formula & space group & system & theory & remark & result \\
\hline
single Pb atom adsorbed on TiN(111) with a monolayer of NH in the positions the next N layer would occupy & - & - & transition-state theory on RPBE with r²SCAN+rVV10's prefactor & the same calculation in r2SCAN+rVV10 missed its lab check on barriers; an idealized termination & k$_{hop}$ per path along the easiest direction (T = 25 °C) 1.4e+07 s⁻¹; k$_{hop}$ per path along the easiest direction (T = 100 °C) 1.7e+08 s⁻¹; k$_{hop}$ per path along the easiest direction (T = 250 °C) 3.1e+09 s⁻¹; k$_{hop}$ per path along the easiest direction (T = 400 °C) 1.6e+10 s⁻¹ \\
GaAs (110) surface, bare before adsorption, with 0.7 × 10¹⁴ O atoms/cm² adsorbed & - & reaction H2O(g) → O(surface) + H2(g), periodic surface cell, 1.35 nm² in area & rev-vdW-DF2//r²SCAN+rVV10 & r2SCAN+rVV10 missed its lab check on metals; a rebuilt layer, which a real surface needn't reach & mean ΔE$_{rxn}$ from zero up to this coverage 0.43 eV \\
polar orthorhombic (Pca21) HfO2 with Y on 6.25% of the cation sites and Mo on 3.12% of the cation sites & - & stress-free, one quasi-random Hf29Y2MoO64 cell, uniform polarization reversal with the polar and spacer layers swapping roles & HSE06 on r²SCAN+rVV10 geometries & not checked against measurements; may be too low, as this method's own top may lie elsewhere; another path to the same state is lower & transition-state energy for polarization switching, relative to the initial polar state 36.8 meV per formula unit \\
θ-TaN & P$\bar{6}$m2 & diffusion of tantalum-site molybdenum via tantalum vacancies, path: the lowest for long-range travel within one plane & RPBE & a rival form or path lies close; not checked against measurements & lowest eigenvalue of the saddle-point elastic dipole tensor relative to the orientation-averaged ground state (positive for lattice expansion) 4.1 eV; intermediate principal value of the saddle-point elastic dipole tensor relative to the orientation-averaged ground state (positive = expansive) 11.4 eV; largest principal value of the saddle-point elastic dipole tensor relative to the orientationally averaged ground-state dipole tensor (positive for lattice expansion) 17.2 eV \\
one O2 molecule on free-standing graphene with a six-atom hole (one ring) & - & in its physisorption well & r²SCAN+rVV10 & the molecule can also react with the sheet & largest shift in position of a sheet atom 0.02 Å; total spin magnetic moment 2 Bohr magnetons; size of the largest atomic magnetic moment antiparallel to the main moment, integrated over its PAW sphere 0.58 Bohr magnetons; largest local magnetic moment (magnitude, within the PAW sphere) 0.85 Bohr magnetons \\
OH-terminated α-cristobalite SiO$_{2}$(101) bearing 4.9 single Si–OH groups per square nanometer & - & Si atom (in H5O3Si2; bonded to 3 H and Si) of the adsorbed product of the step O-SiH2(SiH3)* + O3 → O-SiH(SiH3)(OOOH)* (earlier: Si3H8 binds at O-H and loses SiH3 as SiH4), 0.61 nm⁻² coverage & r²SCAN+rVV10 & the product may have lower forms & min. Si-H bond distance 1.48 Å; d$_{max}$(Si–H) 1.49 Å; silicon–silicon bond length 2.35 Å; z − z(top heavy atom of the adsorbate-free surface) 1.7 Å \\
amorphous InGaZnO4 with 6.9 OH per nm² & - & C atom (in a molecule with no bond to the surface; bonded to 3 H and C; one of 4 alike) of intact adsorbed SiH3(NiPr2), coverage 0.86 per nm² & r²SCAN on r²SCAN+rVV10 geometries & one small patch, and a learned potential made the glass; the surface is metastable, as it has a lower form & Q$_{Bader}$ of C (ground state) 0.01 e; C Bader charge (core-hole state, incl. hole charge) -1.12 e; screening electrons gained by the adsorbate with the core hole (Bader count, which overstates charge transfer) 0.08; max–min spread in initial-state C 1s chemical shifts among like atoms 0.23 eV \\
Si(111), with one OH on each top Si atom & - & reacted MoO2Cl2 (split into Cl2MoO (on O) and O (on Si)), coverage 0.87 per nm² & r²SCAN on r²SCAN+rVV10 geometries & an idealized termination; other products may be lower & vacuum level with the adsorbate relative to that of the adsorbate-free surface 1.49 eV \\
corundum (Al$_{2}$O$_{3}$) & - & zinc-zirconium pair ($\mathrm{Zn_{Al}}$–$\mathrm{Zr_{Al}}$), charge -1, spin 1/2, about C1 symmetry, nucleus: Zn with 6 O at 1.91 to 2.24 Å, part of the defect, 2.82 Å from the atom with the most spin & r²SCAN on HSE06 geometries & the isotropic part lacks core polarization & a$_{iso}$(⁶⁷Zn) 0.91 MHz; axial hyperfine parameter b(⁶⁷Zn) (where A∥ = a + 2b) 0.39 MHz \\
diffusion of the interstitial N along the coincidence interface of RuAl(110) with O-terminated α-quartz SiO2(0001) & - & 10:6 coincidence cell, rotation angle 0°, SiO$_{2}$ strained by 1.1% and -1% & DFT (r2SCAN) & this method missed its lab check; an idealized interface; the host has moments that may be an artifact; not relaxed in its magnetic state; the interface was relaxed in a higher electronic state & defect segregation energy with respect to bulk RuAl (negative = bound) -1.53 eV \\
amorphous In-Zn mixed oxide with a molar In-to-Zn ratio of 2:1 & - & In atom (bonded to 5 O at 2.07 to 2.34 Å), no defects, quench #6 & r²SCAN with semicore states & such values missed their lab check, which had only other elements; a learned potential made the glass & ¹¹⁵In C_Q 167 MHz \\
interstitial O near the interface of amorphous Al2O3 on amorphous InGaZnO4 & - & 4.4 Å into the amorphous InGaZnO4 from interface 1, bonded to 2 O at charge +2, bonded to 2 Ga + 1 Zn at charge -2 & HISS & one site in one model; a metastable level in HSE06; includes a wider rearrangement of the stack; the defect moves or rebonds away from this site; not converged with the cell's size; the same calculation in HSE06 missed its lab check & trap energy E$_{T}$ − E$_{V}$ for the -1/-2 transition, with respect to the a-InGaZnO$_{4}$ valence band 1.85 eV \\
cubic In$_{2}$O$_{3}$ & - & magnesium-silicon pair ($\mathrm{Mg_{In}}$–$\mathrm{Si_{In}}$), charge +1, spin 1/2, on the In site with 6 O at a mean 2.18 Å and the In site with 6 O at a mean 2.19 Å, about C1 symmetry, nucleus: O with 1 Si at 1.68 Å and 1 In at 2.34 Å, 2.62 Å from the atom with the most spin & hybrid DFT (HSE06) & a lower, rearranged state exists & ¹⁷O isotropic hyperfine coupling constant -6.30 MHz; axial component of the ¹⁷O hyperfine tensor, (A∥ − A$_{iso}$)/2 -11.2 MHz; ¹⁷O quadrupolar coupling constant C$_{Q}$ -4.18 MHz; η 0.51; net unpaired spin inside the atomic Voronoi polyhedron 0.061 electrons; s-projected spin magnetization within the atom's PAW sphere 0.001 electrons \\
amorphous In-Zn oxide (In:Zn = 5:1) & - & In atom (bonded to 5 O; to 6 O without the defect; 2.86 Å from the defect) at an O vacancy (charge +2; the missing O was bonded to 3 In and 1 Zn; nearest metals Zn at 1.3 Å, In at 2.3 Å, In at 2.4 Å, In at 2.9 Å and Zn at 3.2 Å) & HSE06 on r²SCAN geometries & such values missed their lab check, which had only other elements; a learned potential made the glass; includes a lasting rearrangement of the glass & ¹¹⁵In C_Q 210 MHz \\
Nb/o-Hf$_{0.5}$Zr$_{0.5}$O$_{2}$/Nb stack in short circuit ((001)-oriented Pca2_1 film, (110)-oriented metal) & - & film: 8 cation layers, ordered alloy, single domain, electrodes: BCC Nb strained to film, interfaces: abrupt, polarization reference: cubic fluorite & LDA on r²SCAN+rVV10 geometries & the same calculation in r2SCAN+rVV10 missed its lab check; includes any change in the interface's bonding & change in electron barrier height on polarisation reversal (pointing away from the electrode minus towards it) 0.01 eV \\
Ag (isolated adatom) on ZrO$_{2}$ (monoclinic, bare ($\bar{1}$11) face) & - & - & DFT (PBEsol) & the same calculation in r2SCAN+rVV10 missed its lab check on metal adatoms & E$_{ad}$, free-atom reference (negative for exothermic adsorption) -0.729 eV \\
amorphous In-Zn oxide (In:Zn = 1:2) & - & metal with a share of the trapped electrons at an O vacancy (charge 0) & HSE06 ΔSCF on r²SCAN geometries & not checked against measurements; a learned potential made the glass; some sites may ionize in a larger cell; some sites aren't minima in HSE06; some sites include a lasting rearrangement of the glass & In 3d core-level shift (CLS) averaged over 21 In sites and referenced to the mean In binding energy in the defect-free film -0.25 eV; minimum In 3d core-level shift (CLS) across 21 In sites, referenced to the mean In binding energy in the defect-free film -0.77 eV; XPS binding-energy shift of In 3d from the indium average in the defect-free film (highest value among 21 sites where the probed atom is In) 0.27 eV; 1σ spread of the In 3d core-level binding-energy shift over 21 sites where that atom is In 0.31 eV; avg. ΔBE(In 3d) (6 sites bonded to 3 O, vs. mean In BE of the defect-free film) -0.10 eV; avg. ΔBE(In 3d) (10 sites bonded to 4 O, vs. mean In BE of the defect-free film) -0.23 eV \\
SiH3(NMe2) adsorbed on AlN(0001), with OH on three in four of the top Al atoms and H2O on the rest & - & coverage 1.00 per nm², reacted: SiC2H10N (with H from the surface, unbound) & r²SCAN+rVV10 & not checked against measurements; the slab has an unscreened polarization field; the surface is metastable, as it has a lower form; other products may be lower & reactive adsorption energy relative to the gas-phase molecule (negative = exothermic) -0.64 eV \\
amorphous In-Ga-Zn oxide (In:Ga:Zn = 2:1:2) & - & O atom (bonded to 2 In and 1 Zn; to 3 In and 1 Zn without the defect; 2.66 Å from the defect) at an O vacancy (charge +2; the missing O was bonded to 1 In, 1 Ga and 2 Zn; nearest metals Ga at 2.1 Å, Zn at 2.4 Å, In at 2.6 Å, Zn at 2.8 Å and In at 3.1 Å) & LAK on r²SCAN geometries & such values missed their lab check; a learned potential made the glass; includes a lasting rearrangement of the glass & electric quadrupole coupling constant C_Q of the O-17 nucleus 3.89 MHz \\
amorphous InGaZnO_x (In/Ga/Zn molar ratio 10/1/1) & - & In atom (bonded to 6 O; 3.80 Å from the defect) at an O vacancy (charge +2; the missing O was bonded to 2 In and 1 Zn; nearest metals In at 2.4 Å, Zn at 2.5 Å, In at 2.6 Å, In at 3.3 Å and In at 3.6 Å) & LAK on r²SCAN geometries & such values missed their lab check, which had only other elements; a learned potential made the glass; the structure isn't a minimum in HSE06; includes a lasting rearrangement of the glass & ¹¹⁵In C_Q 128 MHz \\
Ge-Ge bond oxidation of GeH$_{2}$(OH)-GeH$_{3}$ (germanium cluster model) by H$_{2}$O$_{2}$ with NH$_{3}$ in aqueous solution & - & microsolvated with 3 more H2O, 1 mol/L etchant, pre-formed etchant complex, alternative route, oxidation in several steps & LC-ωPBE-D3(BJ)/SMD//B3LYP-D4 & this method missed its lab check; ωB97M-V's barriers for Ge and SiGe are far above those from measured etch rates & Gibbs free energy barrier at 25 °C (largest rise from the reactants or any preceding minimum) 144.4 kJ mol⁻¹ \\
fluorinated monoclinic HfO2(001), with 7.6 bridging F per nm² & - & F atom (bonded to C; F-C 1.31 Å; one of 2 alike) of intact adsorbed hexafluoroacetylacetone (enol), coverage 0.95 per nm² & r²SCAN on r²SCAN+rVV10 geometries & one of several forms of this termination; the surface is metastable, as it has a lower form; at best metastable, as a reacted form is lower & Q$_{Bader}$ of F (ground state) -0.65 e; F Bader charge (core-hole state, incl. hole charge) 0.07 e; screening electrons gained by the adsorbate with the core hole (Bader count, which overstates charge transfer) 0.12 \\
a shorted capacitor of tetragonal (P4mm) PbTiO3 (001) between Au(001) electrodes & - & 17 cation planes thick, ending in TiO2, fcc Au strained to fit the film, abrupt single-domain model, at the interface that the polarization points toward & r²SCAN+rVV10 & not checked against measurements; the electrode is strained by up to 5.7% & surface density of contacts between the film's Ti and the electrode's Au 26.6 per nm²; minimum distance between Ti in the film and Au in the electrode 3.10 Å; average Ti(film)–Au(electrode) contact distance 3.10 Å \\
elementary step Si$_{2}$Cl$_{6}$* → 2 SiCl$_{3}$* on a NbSi$_{2}$(10$\bar{1}$2) slab with Si termination and 6.5 CH$_{3}$/nm² precoverage & - & slab area 1.53 × 10⁻¹⁴ cm² per cell & optB88-vdW//rev-vdW-DF2 & the same calculation in rev-vdW-DF2 missed its lab check on clean surfaces' barriers; the surface itself rearranges; the layer rearranges into a higher form than its reference, and a lower one may exist; may include a further rebuilding of the surface; any barrier to entering the layer is left out; further bonds break past the saddle & apparent activation energy relative to the gas-phase reactant 1.03 eV \\
hexagonal La2O3 & P-3m1 & Ge on La's site, charge -2, spin 1/2, about C1 symmetry & r²SCAN on HSE06 geometries & this charge is never the stable one & net spin magnetization summed over all Ge sites 0.48 electrons; net spin magnetization summed over all La sites 0.17 electrons; net spin magnetization summed over all O sites 0.35 electrons \\
beta-Si$_{3}$N$_{4}$ & - & carbon-hafnium pair ($\mathrm{C_{Si}}$–$\mathrm{Hf_{Si}}$), total magnetic moment 0 μB for q = 0 and 1 μB for q = -1 & DFT (r2SCAN) & this method missed its lab check & acceptor ionization energy (0/-) 2.82 eV; (0/-) CTL below the CBM 2.16 eV \\
bare rutile SnO2(110) & - & etch step *OH + *OH → *O + H2O(g) (H2O forming from OH and a neighbouring OH; once the site has reacted with 2 HF), 1.29 nm² cell & transition-state theory on RPBE//r²SCAN+rVV10 & not checked against measurements; sensitive to the slab's thickness; the initial surface may have a lower form; the products lie above the transition state & log10 rate constant for passage through the transition state (s⁻¹, T = 25 °C) -19.6; log10 rate constant for passage through the transition state (s⁻¹, T = 250 °C) -5.4; log10 rate constant for passage through the transition state (s⁻¹, T = 600 °C) 2.2 \\
dissociation of adsorbed SiCl$_{2}$I into adsorbed SiClI and Cl on the Si/Ti-terminated Ti$_{5}$Si$_{3}$(0001) surface & - & - & harmonic transition-state theory on RPBE//rev-vdW-DF2 & the program warned about an electronic state; the barrier may be too low, as DFT didn't follow the whole path & log10 of the rate constant of the forward reaction in s⁻¹ at 200 °C 6.4; log10 of the rate constant of the forward reaction in s⁻¹ at 300 °C 7.6; log10 of the rate constant of the forward reaction in s⁻¹ at 400 °C 8.4; log10 of the reverse rate coefficient in s⁻¹ per surface site at 300 °C, for unit coverages of the reacting species -3.6 \\
TiN(111)/o-Hf$_{0.5}$Zr$_{0.5}$O$_{2}$/TiN(111) heterostructure with extra O at an areal density of 5.6 nm⁻² & - & O atom (bonded to 2 Hf at 2.01 to 2.63 Å, 1 Zr at 2.13 Å and 1 La at 2.26 Å; bonded to the added La; 4.0 Å into the orthorhombic Hf0.5Zr0.5O2 from the electrode's outer plane that the polarization points away from) at La on Zr's site (2.9 Å into the orthorhombic Hf0.5Zr0.5O2 from the electrode's outer plane that the polarization points away from) in a stack & LAK ΔSCF on r²SCAN geometries & atoms' shifts narrowly missed their lab check; one small model of the interface; the oxide has a head-to-head domain wall; the oxide's binding energies are probably too high & O 1s CEBE (zero at E$_{F}$, scale calibrated to one measured line) 531.10 eV \\
otherwise unpassivated GaN(10$\bar{1}$0) surface & - & reaction SiH4(g) + NH2* → NH(SiH3)* + H2(g) (exchange with a surface group; the molecule's Si atom gives one of its own H atoms to the leaving group, and takes the surface's) at a surface Ga atom, neighbouring N atom carrying H, lateral cell area 1.32 nm² & HSE06-D3(BJ)//r²SCAN+rVV10 & not checked against measurements; a higher saddle may lie on the way; other bonds change too; the reference surface relaxed to a lower form; the saddle covers only a later part of the step; the saddle covers only part of the step; the surface rearranged as it relaxed & reverse activation energy from the adsorbed products 1.98 eV \\
gas-phase reaction MoO2(acac)2 + cyclo[NHSiH2NHSiH2] → MoO(cyclo[NSiH2NHSiH2])(acac)2(OH) & - & second reactant: a molecular model of a silazane ring of two Si; surface modeled: silicon nitride; acac: acetylacetonate & ωB97X-D3(BJ) (ωB97X-V for some structures) & a structure keeps a stray imaginary mode & change in entropy from reactants to products at 298 K and 1 bar -177.1 J/(mol K); vibrational zero-point term in Δ$_{r}$H -0.9 kJ mol⁻¹ \\
reaction Ir(EtCp)(chd)* → Ir(cyclo[CH2CHCHCHCHCH])(EtCp)* + H* on Ir(111) precovered with 5.6 NH per nm² & - & 1.61 nm² cell, chd: 1,3-cyclohexadiene & r²SCAN+rVV10//rev-vdW-DF2 & the same calculation in rev-vdW-DF2 missed its lab check on clean surfaces' barriers; the layer rearranges into a lower form than its reference; counts from the reactant's rearranged layer; the search may have missed a lower arrangement of the layer & activation energy from the adsorbed reactant 1.08 eV \\